First-principles data

| formula | symmetry | functional | mean Bader basin volume (La) [Å³] | mean Bader basin volume (Mg) [Å³] | mean Bader basin volume (Ru) [Å³] |
|---|---|---|---|---|---|
| LaMgRu | C2/m | r2SCAN | 24.5 | 11.6 | 33.5 |